Calculated properties

| formula | symmetry | system | functional | result |
|---|---|---|---|---|
| B2 iron monosilicide | - | - | MVS | density of states N(E) averaged over approximately E_F ± 0.2 eV 0.401 states/eV per atom; average Fermi velocity 1.777 10⁵ m/s |
| Ti3C | No. 167 | - | DFT-HSE06 | density of states N(E) averaged over approximately E_F ± 0.2 eV 0.375 states/eV per atom |
| Zr4W | I4/m | on the lattice of Ti4W | rev-vdW-DF2 | density of states N(E) averaged over approximately E_F ± 0.2 eV 1.101 states/eV per atom |
| TiWAl | No. 63 | using the VWAl cell parameters | r2SCAN+SOC | density of states N(E) averaged over approximately E_F ± 0.2 eV 0.724 states/eV per atom |